Simulation summary

Experimentally, VO (face-centred cubic, Fm-3m) has a formation enthalpy of -431.8 kJ/mol (298 K). At the r2SCAN+U+rVV10 level, VO (Cmc2_1) shows a ΔE_f of -2.12 eV atom⁻¹. According to HSE06, CsBiTiS4 (P2_1) has a theoretical direct gap E_g^dir of 2.89 eV. According to PBE, LiCaN (Pnma) has a volumetric mass density of 2.35 g/cm3, an energy above the convex hull of competing phases of -30 meV/atom and a cohesive energy of the solid of 3.58 eV atom⁻¹. At the HSE06 level, Ba2BiInSe5 (Cmc2_1) shows a theoretical direct gap E_g^dir of 2.12 eV. According to r2SCANh, Na4Ga2SnO7 (P2_1) has a theoretical E_g of 3.62 eV. At the r2SCAN+U level, CoF2 (P-3m1) shows a net magnetization of 0.50 μB/atom. At the constrained RPA (on PBEsol's bands without spin) level, Cs2CuF4 (I4/mmm) shows a cRPA Hubbard U for the frontier d bands of 7.3 eV, an on-site exchange interaction J of the frontier d bands in the constrained random-phase approximation of 0.57 eV, a U_cRPA/W for the frontier d states of 4.00 and a ratio (cost of electron transfer between two ions)/(orbital broadening by hopping) of 3.43. At the r2SCAN level, RhSe (P63/mmc) shows a volumetric mass density of 8.91 g/cm3, an energy above the convex hull of competing phases of 132 meV/atom, a cohesive energy of the solid of 4.28 eV atom⁻¹ and a DOS at the Fermi level of 0.65 per eV per atom.